## V_O+H complex in a-GaZnO with Ga:Zn = 1:2, averaged over 5 sites with Ga1Zn3 surroundings
HSE06 results
remark: a learned potential made the glass; not checked against measurements
lowest barrier for a single H hop between metal atoms, charge state +1: 1.31 eV

## interstitial hydrogen in amorphous InGaZnO4 quenched at 3 K/ps, mean of the values at the individual sites
r2SCAN results
remark: a learned potential made the glass; not checked against measurements; in r2SCAN it would probably ionise first at some sites
lowest barrier for a single H hop between metal atoms, charge state -1: 0.68 eV

## an O vacancy holding two H in amorphous In-Ga oxide (In:Ga = 1:5), mean over sites
HSE06 results
remark: a learned potential made the glass; not checked against measurements
lowest barrier for a single H hop between metal atoms, charge state 0: 0.99 eV
minimum elementary-step reaction barrier from two metal-coordinated H to one metal-coordinated H plus a hydroxyl (defect charge 0): 1.24 eV
lowest activation energy E_a for forming H2 from two metal–hydrogen bonds in one step (charge 0): 1.54 eV

## H_O (one H on an O site) in amorphous In-Sn-Zn oxide with In:Sn:Zn = 3:1:2, mean of the values at the individual sites
HSE06 (relaxed in HSE06) results
remark: a learned potential made the glass; not checked against measurements; in r2SCAN it would probably ionise first at some sites
minimum one-step migration barrier of H from a metal cation to a lattice oxygen, giving OH, in the +1 charge state: 1.15 eV
lowest barrier for a single H hop between metal atoms, charge state +1: 1.47 eV

## interstitial H in amorphous In-Ga-Zn oxide (In:Ga:Zn = 2:1:1), mean over sites
HSE06 (relaxed in HSE06) results
remark: a learned potential made the glass; not checked against measurements; in r2SCAN it would probably ionise first at some sites
lowest barrier for a single H hop between metal atoms, charge state -1: 0.82 eV

## interstitial H in non-crystalline In-Zn oxide of metal ratio In:Zn = 1:5, mean of the values at the individual sites
DD-PBE0 results
remark: a learned potential made the glass; not checked against measurements; in r2SCAN it would probably ionise first at some sites; a larger cell would probably lower r2SCAN's barrier at some sites
lowest barrier for a single H hop between metal atoms, charge state -1: 0.99 eV

## H_i in a-In-Ga-Zn-O (In:Ga:Zn = 1:1:4), mean of the values at the individual sites
r2SCAN results
remark: a learned potential made the glass; not checked against measurements; in r2SCAN it would probably ionise first at some sites
lowest barrier for a single H hop between metal atoms, charge state -1: 0.69 eV

## H_i in a-In-Ga-Zn-O (In:Ga:Zn = 1:2:1), mean of the values at the individual sites
DD-PBE0 results
remark: a learned potential made the glass; not checked against measurements; only 14 of 32 sites gave a value; in r2SCAN it would probably ionise first at some sites; a larger cell would probably lower r2SCAN's barrier at some sites
minimum one-step migration barrier of H from a metal cation to a lattice oxygen, giving OH, in the -1 charge state: 1.24 eV

## H_i in a-In-Ga-Zn-O (In:Ga:Zn = 3:1:2), mean of the values at the individual sites
HSE06 results
remark: a learned potential made the glass; not checked against measurements
E_a,min (single proton hop to another O, q = +1): 0.70 eV

## an O vacancy holding one H in amorphous In-Ga oxide (In:Ga = 3:1), mean over sites
HISS results
remark: a learned potential made the glass; not checked against measurements; in r2SCAN it would probably ionise first at some sites
minimum one-step migration barrier of H from a metal cation to a lattice oxygen, giving OH, in the +1 charge state: 1.45 eV
lowest barrier for a single H hop between metal atoms, charge state +1: 1.64 eV

## interstitial H in non-crystalline Ga-Zn oxide of metal ratio Ga:Zn = 1:5, mean of the values at the individual sites
HSE06 results
remark: a learned potential made the glass; not checked against measurements; a larger cell would probably lower r2SCAN's barrier at most sites
minimum one-step migration barrier of H from a metal cation to a lattice oxygen, giving OH, in the -1 charge state: 1.07 eV

## an O vacancy holding one H in amorphous In-Ga oxide (In:Ga = 1:2), mean over sites
HISS results
remark: a learned potential made the glass; not checked against measurements
lowest barrier for a single H hop between metal atoms, charge state +1: 1.53 eV
minimum one-step migration barrier of H from a metal cation to a lattice oxygen, giving OH, in the +1 charge state: 1.52 eV

## interstitial H in non-crystalline In-Zn oxide of metal ratio In:Zn = 1:3, mean of the values at the individual sites
HISS results
remark: a learned potential made the glass; not checked against measurements; in r2SCAN it would probably ionise first at some sites; a larger cell would probably lower r2SCAN's barrier at some sites
lowest barrier for a single H hop between metal atoms, charge state -1: 0.73 eV

## H_O (one H on an O site) in amorphous In-Ga-Zn oxide with In:Ga:Zn = 3:1:1, mean over 3 sites with 2 In + 1 Ga + 1 Zn around the site
HSE06 results
remark: a learned potential made the glass; not checked against measurements; in r2SCAN it would probably ionise first at some sites
minimum one-step migration barrier of H from a metal cation to a lattice oxygen, giving OH, in the +1 charge state: 0.97 eV
lowest barrier for a single H hop between metal atoms, charge state +1: 1.51 eV

## O vacancy in amorphous Ga–Zn–O with a cation ratio Ga:Zn of 2:1, mean of the values at the individual sites
HISS results
remark: a learned potential made the glass; not checked against measurements; in r2SCAN it would probably ionise first at most sites; a larger cell would probably lower r2SCAN's barrier at some sites
smallest single-jump barrier for the vacancy to move, charge 0: 2.19 eV

## interstitial H2 in amorphous In-Zn-O (In:Zn = 2:1), void-adjacent site average
DD-PBE0 results
remark: a learned potential made the glass; not checked against measurements; only 4 of 8 sites gave a value
lowest single-hop barrier (charge 0, from one H on metal and a hydroxyl to H2): 0.70 eV
barrier height of the easiest single hop taking H2 to one H on metal and an OH group, charge state 0: 0.53 eV
smallest site-to-site hopping barrier of H2 (one hop, charge 0): 0.87 eV